Calculated properties

Calculations on a substitutional Mg dopant in diamond cubic elemental silicon (total magnetic moment 2 μB for q = 0 and 1 μB for q = -1) with DD-r2SCAN (remark: the spin is unsure; such values missed their lab check) yield a vertical PL energy, conduction band electron captured by the defect at q = 0 of 0.55 eV, an E$_{opt}$ (vertical), electron photoionization to the conduction band from charge -1 of 0.80 eV, a vertical emission energy for radiative capture of a hole by the defect in charge state -1 of 0.35 eV and a Franck-Condon photoionization energy for hole release from charge 0 of 0.59 eV.

With HSE06, we obtain for a C-on-O substitution in alpha-quartz silicon(IV) oxide (total magnetic moment 2 μB for q = 0 and 1 μB for q = -1) (remark: such energies were too low in their lab check) a vertical PL energy, conduction band electron captured by the defect at q = 0 of 1.40 eV, an E$_{opt}$ (vertical), electron photoionization to the conduction band from charge -1 of 4.04 eV, a vertical emission energy for radiative capture of a hole by the defect in charge state -1 of 3.78 eV and a Franck-Condon photoionization energy for hole release from charge 0 of 6.42 eV.

With DD-r2SCAN, we obtain for a Cr-on-Ga substitution in monoclinic gallia (gallium site having 4 oxygen neighbours, mean distance 1.84 Å, excess of spin-up over spin-down worth 1 μB at charge +2 and 2 μB at charge +1, charge +1 relaxed to a metastable form) (remark: the host also self-traps holes; such values missed their lab check) a vertical emission energy for radiative capture of a hole by the defect in charge state +1 of 0.15 eV and a Franck-Condon photoionization energy for hole release from charge +2 of 2.64 eV.

With DD-r2SCAN, we obtain for a P-on-O substitution in rock salt magnesium monoxide (total magnetic moment 1 μB for q = +4 and 0 μB for q = +3) (remark: it has rearranged away from the named sites; one charge is never the lowest (negative U); an unsure charge correction; such values missed their lab check) a vertical PL energy, conduction band electron captured by the defect at q = +4 of 4.89 eV, an E$_{opt}$ (vertical), electron photoionization to the conduction band from charge +3 of 7.56 eV, a vertical emission energy for radiative capture of a hole by the defect in charge state +3 of 1.07 eV and a Franck-Condon photoionization energy for hole release from charge +4 of 3.74 eV.

Calculations on La on Hf's site in monoclinic HfO2 [P21/c] (net spin 1 μB at charge 0 and 0 μB at charge -1) with HISS (remark: such values missed their lab check) yield a vertical PL energy, conduction band electron captured by the defect at q = 0 of 3.66 eV.

With r²SCAN, we obtain for a Mo monovacancy in 2H-molybdenum(IV) sulfide (total magnetic moment 0 μB for q = 0 and 1 μB for q = -1) (remark: the spin is unsure; may be a broken-symmetry spin state; such energies were too low in their lab check) a vertical PL energy, conduction band electron captured by the defect at q = 0 of 0.97 eV.

Calculations on Mn on La's site in hexagonal La2O3 [P-3m1] (net spin 3 μB at charge +1 and 4 μB at charge 0, in a metastable form at charge 0) with DD-r2SCAN (remark: one charge is never the lowest (negative U); the host also self-traps holes; such values missed their lab check) yield a vertical emission energy for radiative capture of a hole by the defect in charge state 0 of 0.50 eV and a Franck-Condon photoionization energy for hole release from charge +1 of 3.68 eV.

Calculations on a Be-on-Si substitution in 4H-carborundum (Si(h) site, total magnetization 2 μ_B (q = 0) and 1 μ_B (q = -1)) with HSE06 (remark: the spin is unsure; such energies were too low in their lab check) yield a vertical PL energy, conduction band electron captured by the defect at q = 0 of 2.32 eV and a Franck-Condon photoionization energy for hole release from charge 0 of 0.82 eV.